DFT results

crystal; system; method; remark; gas-phase electronic part of the Gibbs energy barrier at 25 °C [kJ/mol]; continuum solvation part of the Gibbs energy barrier at 25 °C [kJ/mol]; zero-point part of the Gibbs energy barrier at 25 °C [kJ/mol]; thermal enthalpy part of the Gibbs energy barrier at 25 °C [kJ/mol]; entropic (-TΔS) part of the Gibbs energy barrier at 25 °C [kJ/mol]
aqueous-phase scission of the indium–nitrogen bond in InF2(H2O)-NHIn(OH)2(H2O) (a molecular model for InN) by HCl; 3 additional explicit water molecules, 1 M preassociated etchant, incoming ligand binds to the metal first; ωB97M-V/SMD//B3LYP-D4; "this method missed its lab check; the metal has fewer neighbors than in many solids, so may react far more easily than its film; the metal may hold too few waters; ωB97M-V's barriers on metals are below measured ones; forms with a further bridge, which can be much lower, were left out"; 73.7; -1.6; -1.6; -4.1; 9.3
aqueous-phase oxidation of the Ge-Ge bond of GeH(GeH3)2-GeH3 (Ge cluster model) by H2O2 + HCl; 3 extra explicit H2O, preassociated etchant at 1 mol/L, concerted oxidation; ωB97M-V/SMD//B3LYP-D4; "this method missed its lab check; probably too high, as this functional overestimates saddles with a long O-O bond; ωB97M-V's barriers for Ge and SiGe are far above those from measured etch rates"; 86.4; 13.3; -1.9; 2.5; 50.6
aqueous cleavage of the Si-N bond of Si(OPO(OH)2)(OH)2-NHSiH3 (a cluster model of nitride in phosphoric acid) by HF with H3PO4; 3 extra explicit H2O, [preassociated etchant] = 1 M, associative mechanism; ωB97M-V/SMD//B3LYP-D4; "this method missed its lab check; ωB97M-V's Si-N barriers are far below those from measured etch rates"; 100.0; -31.3; -2.8; -0.8; -1.3
the aqueous cleavage of the Si-O bond of Si(CH3)2-O in the ring Si(CH3)2O(SiH2O)3 (a cluster model of a low-k organosilicate) by acid hydrolysis with H3O⁺; 3 further explicit waters, etchant at 1 mol/L, associative path; ωB97M-V/SMD//B3LYP-D4; "this method missed its lab check; probably too high, as the hydronium must stay beside the bond"; -7.6; 45.5; 5.6; -2.5; 59.1
aqueous-phase scission of the silicon–oxygen bond in Si(OH)3-OSi(OH)3 (a molecular model for SiO2) by H3PO4; 2 added explicit waters, c(etchant) = 1 mol/L, along the associative path; ωB97M-V/SMD//B3LYP-D4; this method missed its lab check; -41.3; 46.8; 7.6; -0.7; 56.3
the aqueous cleavage of the Si-O bond of Si(CH3)3-OH (a cluster model of a low-k organosilicate) by water; 3 further explicit waters, in pure water, direct path with no adduct; ωB97M-V/SMD//B3LYP-D4; this method missed its lab check; 123.2; -16.0; 1.7; -3.6; 49.9
aqueous-phase scission of the indium–nitrogen bond in InF2(H2O)-NHIn(OH)2(H2O) (a molecular model for InN) by HF; 3 extra explicit H2O, [etchant] = 1 M, incoming ligand coordinates to the metal first; ωB97M-V/SMD//B3LYP-D4; "this method missed its lab check; the metal has fewer neighbors than in many solids, so may react far more easily than its film; the metal may hold too few waters; ωB97M-V's barriers on metals are below measured ones; forms with a further bridge, which can be much lower, were left out"; 64.9; 11.5; -2.8; -3.4; 6.7
aqueous cleavage of the Si-Ge bond of Si(OH)-Ge at a corner of a ten-atom cage cut from silicon and capped with H, as on a (111) face, with Si elsewhere (a cluster model of SiGe) by F⁻; 3 added explicit waters, c(etchant) = 1 mol/L, along the associative path; ωB97M-V/SMD//B3LYP-D4; "this method missed its lab check; ωB97M-V's barriers for Ge and SiGe are far above those from measured etch rates"; -104.3; 107.0; -5.0; -1.6; 59.6
neutral In–As bond hydrolysis in In(OH)2(H2O)–AsH2 (InAs cluster model) in water; hydrolytic cleavage in neat water with 4 additional explicit waters; ωB97M-V/SMD//B3LYP-D4; "this method missed its lab check; the metal has fewer neighbors than in many solids, so may react far more easily than its film; the metal may hold too few waters; ωB97M-V's barriers on metals are below measured ones"; 163.5; -49.7; -15.0; -1.7; 4.3
the aqueous cleavage of the Si-O bond of Si(OH)F2-OSiH3 (a cluster model of SiO2) by water; 2 further explicit waters, in pure water, associative path; ωB97M-V/SMD//B3LYP-D4; this method missed its lab check; -16.2; 12.0; 11.3; -2.8; 48.5
cleavage of the Si–C bond in SiF3-CH2CH2SiH3 (model cluster for SiC or SiCO) by aqueous OH⁻; 3 added explicit waters, c(etchant) = 1 mol/L, along the associative path; ωB97M-V/SMD//B3LYP-D4; this method missed its lab check; 148.4; -4.5; -9.3; -5.0; 12.6
wet-etch cleavage of the Si-C bond of SiF3-C2H5 by F⁻ in water (cluster stand-in for an as-deposited or plasma-exposed low-k film); 3 added explicit waters, c(etchant) = 1 mol/L, along the associative path; ωB97M-V/SMD//B3LYP-D4; this method missed its lab check; 136.2; -10.4; -7.3; -5.4; 13.6